| Compound | Symmetry | Theory | Remark | Net moment [μB per atom] |
|---|---|---|---|---|
| LiNa<sub>3</sub>O<sub>2</sub> | #72 | DFT (r2SCAN) | - | 0.0 |
| Sn<sub>5</sub>Ag<sub>3</sub>P<sub>6</sub> | #217 | DFT (r2SCAN) | - | 0.0 |
| Bi<sub>2</sub>PdRh | #164 | r2SCAN+rVV10 | - | 0.0 |
| 1T-zirconium ditelluride | #164 | r2SCAN+rVV10 | - | 0.0 |
| Ni<sub>7</sub>Ge<sub>3</sub> | #15 | DFT (r2SCAN) | - | 0.0 |
| Ga<sub>2</sub>Ni<sub>9</sub>Fe | #164 | DFT (r2SCAN) | - | 0.6 |
| Be3Ga2Si6O18 | P6/mcc | DFT (r2SCAN) | - | 0.0 |
| NH<sub>4</sub>Cu<sub>2</sub>Mg<sub>2</sub>Cl<sub>7</sub> | #7 | DFT (r2SCAN) | - | 0.0 |
| K<sub>4</sub>Ge<sub>2</sub>Te | #227 | r2SCAN+rVV10 | - | 0.0 |
| Cu<sub>6</sub>LiO<sub>8</sub> | #225 | DFT (r2SCAN) | the magnetic order is undecided | 0.2 |
| Ba<sub>8</sub>Al<sub>10</sub>O<sub>41</sub>B<sub>12</sub> | #2 | DFT (r2SCAN) | - | 0.0 |
| Mn<sub>3</sub>KSb<sub>4</sub> | #164 | DFT (r2SCAN) | the magnetic order is undecided | 1.3 |
| MgHfZr4N6 | Cmmm | DFT (r2SCAN) | - | 0.0 |
| ZrSrBaO<sub>4</sub> | #113 | DFT (r2SCAN) | - | 0.0 |
| BiSb<sub>3</sub>O<sub>20</sub>As<sub>4</sub> | #1 | r2SCAN+D4 | - | 0.0 |
| TiTl<sub>2</sub>F<sub>6</sub> | #12 | DFT (r2SCAN) | - | 0.0 |
| titanium disulfide | #12 | r2SCAN+rVV10 | - | 0.0 |
| Cu<sub>2</sub>Pd<sub>2</sub>Er<sub>5</sub> | #139 | DFT (r2SCAN) | 4f moments left out; the magnetic order is undecided | 0.1 |
| Ti2W3SbAs9 | C2/m | DFT (r2SCAN) | - | 0.0 |
| GaScSr<sub>2</sub>Li<sub>2</sub>N<sub>4</sub> | #4 | DFT (r2SCAN) | - | 0.0 |
| Al<sub>2</sub>TlRh<sub>3</sub> | #123 | DFT-PBEsol | - | 0.0 |
| Sn<sub>3</sub>Sc<sub>4</sub>O<sub>12</sub> | #2 | DFT (r2SCAN) | - | 0.0 |
| Ta<sub>41</sub>Sb<sub>6</sub>Se<sub>10</sub> | #5 | DFT (r2SCAN) | - | 0.0 |
| SnHf<sub>3</sub>C<sub>2</sub>Sb | #160 | DFT (r2SCAN) | - | 0.0 |
| (CH4)(S8) | P4/n | r2SCAN+rVV10 | - | 0.0 |
| GeSi<sub>11</sub>C<sub>12</sub> | #157 | HSE06+D3 | - | 0.0 |
| InPtK | #14 | r2SCAN+rVV10 | - | 0.0 |
| V2MoO7 | P-1 | r2SCAN+U | the magnetic order is undecided | 0.2 |
| MoTiN<sub>2</sub> | #62 | DFT (r2SCAN) | - | 0.0 |
| silver orthovanadate | #121 | r2SCAN+rVV10 | - | 0.0 |
| Mn<sub>2</sub>YB<sub>2</sub>C | #139 | DFT (r2SCAN) | - | 0.0 |
| Y7BiN7 | P4/mmm | DFT (r2SCAN) | - | 0.0 |